MnBrCl (space group P2_1/c, no. 14) was studied in r2SCAN+rVV10, where its average volume per atom equals 25 A^3/atom.
Within the study of a defect (r2SCAN+rVV10, against HSE06's band edges), H in an interstitial position in ZnYCsTe3 (space group Cmcm, no. 63) is found to have a mid-gap defect formation energy in the most favourable chemical-potential limit of 1.97 eV and a H⁺ interstitial formation energy at the valence band edge of 1.13 eV.
the (01-15) SnGa2InAu2 surface (space group R3m, no. 160) was studied in r2SCAN+rVV10, where its specific surface energy equals 0.8 J/m2.
Within r²SCAN, BiNdOS2 (space group P4/nmm, no. 129) (remark: 4f levels left out) is found to have a calculated smallest direct gap of 1.03 eV.
Pa2N2Te (space group P-3m1, no. 164) was studied in r2SCAN+rVV10, where its calculated E_gap equals 0.0 eV.
Within PBE, H–Si–NH–Si(O)(O)–Br dimers at −1% strain is found to have a combined strain and steric hindrance energy of 0.74 eV per dimer and an ionization energy (IE) of 4.69 eV.
Within PBE, the F–Si–CH2–Si(O)–NH2 dimer under −1% strain is found to have a combined strain and steric hindrance energy of 0.99 eV per dimer and an ionization energy (IE) of 3.89 eV.
Within HSE06, Be9Te6Se2Br2 (space group Cmm2, no. 35) is found to have a calculated E_gap of 2.9 eV.
Within r2SCAN+U, Co3LiO6 (space group C2/m, no. 12) is found to have a magnetic moment of 0.0 μB per atom.
CdGeI (space group P-3m1, no. 164) was studied in r2SCAN+D4, where its average volume per atom equals 32 A^3/atom.
LiRaPt2Al2 (space group P-3m1) was studied in r2SCAN+rVV10, where its formation energy from the elements equals -0.8 eV per atom.
Chevrel-phase Mo6TlSe8 was studied in r²SCAN, where its magnetic moment equals 0.0 μB per atom.
The (103) surface of Ni2Si (space group I4/mmm) (no spin) was studied in PBE, where its workfunction equals 5.0 eV. Experimentally, Ni2Si (Pnma) has a work function of 4.9 eV.
MoNa3O3N (space group Pmn2_1, no. 31) was studied in r²SCAN, where its calculated density equals 2.98 g/cc, its E_compound − E_competing phases equals -39 meV per atom and its cohesive energy per atom equals 4.49 eV per atom.
Within HSE06, Cd3Cs2Te4 (space group Ibam, no. 72) is found to have a calculated smallest direct gap of 2.45 eV. As measured, Cd3Cs2Te4 (Ibam) has a band gap of 2.45 eV (direct).
Pd supported on Rh-covered Ir(111) under an external strain of −2% was studied in VASP (RPBE), where its normalized first moment of the d-projected DOS equals -2.00 eV, its minimum energy change for swapping with a second-layer atom equals 0.49 eV, its ΔE(OH) − ΔE_scaling(OH) equals 0.11 eV and its overpotential for ORR equals 0.586 V.
Within r²SCAN, the (01-12) Ni12BaB6 surface (space group R-3m, no. 166) (NSP calculation) is found to have a specific surface energy of 2.0 J/m2.
Within HSE06, NaHgF3 (space group Pnma) is found to have a calculated smallest direct gap of 2.85 eV.
Within VASP (PBEsol with hybrid band edges), gallium-doped GeO2 containing 25 mol% SnO2, with a dopant concentration of 10^15.8 cm⁻³, after growth in 10^0 bar of hydrogen at 1000 °C and anion share 0.9 followed by annealing at 1000 °C (remark: hydrogen from H2 or its compound with the anion, whichever gives it the lower chemical potential) is found to have a Fermi energy εF at a temperature of 300 K of 0.678 eV, a compensating charge density (log10 of the value in cm⁻³) of 15.5, a log₁₀ of the solute saturation concentration in cm⁻³ of 18.34 and a dopant supersaturation of -1.26 eV.
Within a learned potential, on slabs that it relaxed and DFT didn't, BiErPbO4 (space group P4_2/m, no. 84) is found to have an area-weighted surface energy of the Wulff shape (MLIP-relaxed slabs, no DFT relaxation) of 0.75 J/m2, a surface area share of the dominant form in the equilibrium morphology (slabs relaxed by ML potential, not DFT) of 39 %, a Wulff shape flatness (MLIP-relaxed slabs, no DFT relaxation) of 1, an equilibrium morphology elongation (slabs optimised with an ML potential, not with DFT) of 1.13 and a sphericity Ψ of the Wulff construction from slabs optimized with a machine-learned interatomic potential and not with DFT of 0.93.
Within r²SCAN, the (100) GaPdAcSi2 surface (space group I4mm, no. 107) is found to have a specific surface energy of 1.0 J/m2.
threefold-coordinated O adjacent to Sn and La in polar HfO2 at Δμ(O) = −2 eV was studied in VASP (PBEsol, Makov-Payne), where its trap depth of the first electron equals 0.594 eV, its optical ionisation energy of the first captured electron equals 1.62 eV and its E_binding equals -0.0359 eV.
Within r²SCAN, H in an interstitial position in TlPd6Ca (space group Pmma, no. 51) is found to have a binding energy of an extra hydrogen atom to the host lattice of 0.61 eV, an excess volume of the cell with one added H atom over the pristine cell of 2.3 Å3 and a change in total magnetic moment of the cell on adding one H atom of 0.00 μ_B.
Within effective-mass theory with HSE06 parameters and dopant level, Si with 1×10¹³ cm⁻³ Ga at +0.45% strain (remark: the next with an even envelope) is found to have a level spacing ΔE (ground to next level) of 32.9 meV.